Br3Ca2Cl [Pm, no. 6], +2.4% uniaxial strain along [001], other dimensions held
functional: HSE06@PBE
theoretical min. direct gap: 5.924 eV